{"compound": "clean Si(001)-2×1, with its top layer of Ge", "system": "reaction SiH4(g) → SiH3* + H* (dissociative adsorption) at the two atoms of one dimer (bare Ge and bare Ge), 2.36 nm² cell", "method": "transition-state theory on rev-vdW-DF2//r2SCAN+rVV10", "remark": "r2SCAN+rVV10 missed its lab check on barriers", "log10 of the rate in s⁻¹ per unoccupied site for gas-phase reactant at 1 Torr crossing the barrier at 400 °C": 0.2, "log10 of the rate in s⁻¹ per unoccupied site for gas-phase reactant at 1 Torr crossing the barrier at 600 °C": 0.9, "log10 of the rate in s⁻¹ per unoccupied site for gas-phase reactant at 1 Torr crossing the barrier at 800 °C": 1.4, "log10 of the rate in s⁻¹ per unoccupied site for gas-phase reactant at 1 Torr crossing the barrier at 1000 °C": 1.8, "log10[k(400 °C)/s⁻¹], starting from the adsorbed state": 7.2, "log10[k(600 °C)/s⁻¹], starting from the adsorbed state": 8.3}
{"compound": "Si(111), with one H on each top Si atom", "system": "etch step (*Si)SiF3 + H2O(g) → *SiH + SiF3(OH)(g) (H2O breaking the last Si-Si back bond; once the site has reacted with 2 HF), 1.15 nm² cell", "method": "transition-state theory on rev-vdW-DF2//r2SCAN+rVV10", "remark": "r2SCAN+rVV10 missed its lab check on barriers; a lower path may exist", "base-10 logarithm of the forward rate per unoccupied site in s⁻¹, from the gas at 1 Torr, 25 °C": -20.4, "base-10 logarithm of the forward rate per unoccupied site in s⁻¹, from the gas at 1 Torr, 250 °C": -10.6, "base-10 logarithm of the forward rate per unoccupied site in s⁻¹, from the gas at 1 Torr, 600 °C": -5.3, "log10 of the kinetic constant in s⁻¹ for the adsorbed molecule passing over the barrier at 25 °C": -13.9, "log10 of the kinetic constant in s⁻¹ for the adsorbed molecule passing over the barrier at 250 °C": -3.3}
{"compound": "α-quartz SiO2(0001) with 9.7 geminal silanols per nm²", "system": "etch step (*O)2SiF2 + CH3F(g) → (*O)SiF3 + *OCH3 (CH3F breaking the Si-O back bond), 1.44 nm² cell", "method": "transition-state theory on rev-vdW-DF2//r2SCAN+rVV10", "remark": "r2SCAN+rVV10 missed its lab check on barriers", "log10 of the forward rate per vacant site (s⁻¹) from the gas at a reactant partial pressure of 1 Torr and 25 °C": -45.0, "log10 of the forward rate per vacant site (s⁻¹) from the gas at a reactant partial pressure of 1 Torr and 250 °C": -25.2, "log10 of the forward rate per vacant site (s⁻¹) from the gas at a reactant partial pressure of 1 Torr and 600 °C": -14.4, "log base 10 of the per-second reaction rate constant of the adsorbed species at 25 °C": -41.6, "log base 10 of the per-second reaction rate constant of the adsorbed species at 250 °C": -19.3, "log base 10 of the per-second reaction rate constant of the adsorbed species at 600 °C": -7.3}
{"compound": "Ge(111), with one Cl on each top Ge atom", "system": "etch step (*Ge)3GeCl + MeOH(g) → (*Ge)3Ge(OCH3) + HCl(g) (MeOH replacing Cl), 1.25 nm² cell", "method": "transition-state theory on RPBE//r2SCAN+rVV10", "remark": "r2SCAN+rVV10 missed its lab check on barriers", "log10 of the forward rate per vacant site (s⁻¹) from the gas at a reactant partial pressure of 1 Torr and 25 °C": -34.4, "log10 of the forward rate per vacant site (s⁻¹) from the gas at a reactant partial pressure of 1 Torr and 250 °C": -19.5, "log10 of the forward rate per vacant site (s⁻¹) from the gas at a reactant partial pressure of 1 Torr and 600 °C": -11.4}